{"formula": "thallium neodymium dysprosium sulfide Tl3Nd2DyS6", "sg": "C2/m, No. 12", "xc": "r2SCAN+rVV10", "DOS-weighted average of E − E_VBM over occupied S 3p states [eV]": -2.48}
{"formula": "cesium lead iron bromide CsPbFe2Br8", "sg": "Cm, No. 8", "xc": "r2SCAN+U+rVV10", "DOS-weighted average of E − E_VBM over occupied Fe 3d states [eV]": -4.80, "Br 4p electron count per atom (filled states)": 5.5, "DOS-weighted average of E − E_VBM over occupied Br 4p states [eV]": -2.04}
{"formula": "CsGeVCl6", "sg": "P312, No. 149", "xc": "r2SCAN+U+rVV10", "DOS-weighted average of E − E_VBM over occupied V 3d states [eV]": -2.37, "Cl 3p electron count per atom (filled states)": 5.5, "DOS-weighted average of E − E_VBM over occupied Cl 3p states [eV]": -3.02}
{"formula": "sodium thallium iron iodide NaTlFe2I8", "sg": "C2/m, No. 12", "xc": "r2SCAN+U+rVV10", "DOS-weighted average of E − E_VBM over occupied I 5p states [eV]": -1.48}
{"formula": "bismuth magnesium telluride Bi4MgTe7", "sg": "P-3m1, No. 164", "xc": "r2SCAN+rVV10", "DOS-weighted average of E − E_VBM over occupied Te 5p states [eV]": -2.33}
{"formula": "cesium barium tantalum sulfide CsBaTaS4", "sg": "P2_1/m, No. 11", "xc": "r2SCAN+rVV10", "DOS-weighted average of E − E_VBM over occupied S 3p states [eV]": -1.49}
{"formula": "BaSiAs2", "sg": "C2/c, No. 15", "xc": "r2SCAN+rVV10", "DOS-weighted average of E − E_VBM over occupied As 4p states [eV]": -2.18}
{"formula": "CuAs4S3Cl", "sg": "Pbcm", "xc": "r2SCAN+rVV10", "DOS-weighted average of E − E_VBM over occupied S 3p states [eV]": -3.77, "Cl 3p electron count per atom (filled states)": 5.6, "DOS-weighted average of E − E_VBM over occupied Cl 3p states [eV]": -3.23}
{"formula": "RbMnScSe3", "sg": "Cmcm", "xc": "r2SCAN+rVV10", "DOS-weighted average of E − E_VBM over occupied Se 4p states [eV]": -2.18}
{"formula": "potassium barium uranium sulfide KBa3US6", "sg": "R-3c, No. 167", "xc": "r2SCAN+rVV10", "DOS-weighted average of E − E_VBM over occupied U 5f states [eV]": -0.89, "S 3p electron count per atom (filled states)": 5.0, "DOS-weighted average of E − E_VBM over occupied S 3p states [eV]": -1.80}
{"formula": "lanthanum zinc selenide La2ZnSe4", "sg": "P2_1/m, No. 11", "xc": "r2SCAN+rVV10", "DOS-weighted average of E − E_VBM over occupied Se 4p states [eV]": -2.47}
{"formula": "Sb2Te2Se", "sg": "Pnma", "xc": "r2SCAN+rVV10", "DOS-weighted average of E − E_VBM over occupied Te 5p states [eV]": -2.38, "Se 4p electron count per atom (filled states)": 4.5, "DOS-weighted average of E − E_VBM over occupied Se 4p states [eV]": -2.72}